Simulation summary

| crystal | symmetry | system | method | result |
|---|---|---|---|---|
| GeSi5 | C2/m | uniaxial [010] strain of +2% | GFN1-xTB (tight binding) | mean atomic volume 22.6 Å³ per atom |
| NaAuC2N2 | R-3 | -0.5% biaxial strain parallel to (0001) | GGA-PBEsol | elastic strain energy 0.155 meV atom⁻¹; ⟨σ∥⟩ (tension positive) -0.163 GPa |
| BaMnPd2 | P4/mmm | - | SevenNet-l3i5 (machine-learned potential) | mean atomic volume 21.8 Å³ per atom |
| Sc2GaN3 | P3m1 | lattice fixed to that of In2GaN3 | r2SCAN meta-GGA | calculated electronic band gap 2.46 eV |